First-principles data

Q: What does PBEsol give for AlGeO3 (P-31m)?
A: The ε_s is 8.5.

Task: estimate the PBEsol result for Zn₂Ge₂SbP₃ (C2, No. 5) (remark: doubtful).
Answer: ε_s 16.6

Task: estimate the PBEsol result for KNaLiRhH₆ (F4̄3m, No. 216).
Answer: ε_s 14.8

Task: estimate the PBEsol result for Fr2Li2ZnHgSe4 (C222) (remark: doubtful).
Answer: ε_s 12.2

Task: estimate the PBEsol result for PbBiAsO₅ (P1̄, No. 2).
Answer: ε_s 22.1

Q: What does PBEsol give for Ca₃PBrCl₂ (P4/mmm, No. 123)?
A: The ε_s is 11.5.

Task: estimate the PBEsol result for K2LiGaP2 (Ibam).
Answer: ε_s 11.9

Q: What does PBEsol give for SrInGaO4 (Imma)?
A: The ε_s is 11.8.